| compound | space group | system | method | remark | surface energy [J/m²] | observed |
|---|---|---|---|---|---|---|
| α-cristobalite silicon dioxide(001) slab | P4₁2₁2, No. 92 | 7.0 Å slab | BKS (force field) | - | 3.12 | SiO2 (phase not stated): mean surface energy 0.307 J/m² (silica) |
| orthorhombic bismuth orthovanadate(010) slab | - | 11.9 Å slab | HISS | doubtful: it includes the strain energy of another functional's geometry | 0.24 | - |
| Ta₃V₃Rh₂(101̄0) slab | R32, No. 155 | 10.0 Å slab | DFT (PBEsol) | - | 3.07 | - |
| Cs2ThI6 | P-3m1 | (10-10) surface, 7.2 Å film | HSE06 hybrid DFT | - | 0.05 | - |